aluminum nitride AlN (space group P6_3mc), wurtzite, [2-1-10] tension at a fixed hydrostatic pressure of 4 GPa, other stress components relaxed, stress and strain relative to the hydrostatic state by r²SCAN → volume change (at 15% tensile strain) 2.8 %, volume change (at 16.2% tensile strain) 1.7 %